Li2Si2O5 (Ccc2), Cl substituting for O (2-fold site), 1 in 20 / LDA / unit cell dimension a 5.854 Å / unit cell dimension b 15.05 Å / c-axis lattice parameter 4.697 Å / average distance from the impurity site to the 2 nearest atoms 2.224 Å / relative change in mean atomic volume 4.294 %
CuIn₂S₄ (I4₁/amd) / PBEsol / unit cell dimension a 7.382 Å / c-axis lattice parameter 10.45 Å
cuprostibite (dicopper antimonide) / PBEsol / unit cell dimension a 3.957 Å / c-axis lattice parameter 6.053 Å [experimental value: a = 4, c = 6.1 Å (Cu2Sb type)]
graphite (carbon) (P6₃/mmc) / rVV10 / unit cell dimension a 2.471 Å / c-axis lattice parameter 6.723 Å [experimental value: a = 2.461, c = 6.708 Å (graphite, 300 K, pyrolytic graphite)]
tetrapalladium sulfide (P-42₁c) / PBEsol / unit cell dimension a 5.100 Å / c-axis lattice parameter 5.544 Å / theoretical density 10.54 g/cc / avg. NN distance r_NN 2.334 Å / separation of the closest pair of atoms 2.334 Å [experimental value: a = 5.115, c = 5.59 Å (tetragonal, Pd4Se type), density 10.27 g/cm³ (single crystal, 298 K)]
ordered MoSe₀.₅Te₁.₅ (P3m1), Bi_{Te} defect (site 1 of 3), 1 out of 12 / rev-vdW-DF2 / unit cell dimension a 3.470 Å / c-axis lattice parameter 13.80 Å / average distance from the impurity site to the 3 nearest atoms 2.874 Å / relative change in mean atomic volume -0.203 %
ScZn2 (I41/amd) / PBE / unit cell dimension a 4.244 Å / c-axis lattice parameter 23.11 Å / theoretical density 5.608 g/cc / avg. NN distance r_NN 2.773 Å / separation of the closest pair of atoms 2.769 Å
FeTi₂S₄ (C2/m) / LDA / unit cell dimension a 12.11 Å / unit cell dimension b 3.294 Å / c-axis lattice parameter 5.614 Å / theoretical density 4.653 g/cc / avg. NN distance r_NN 2.274 Å / β (conventional cell) 116.9 ° [experimental value: FeTi2S4 (heideite, C2/m): density 3.95 g/cm³]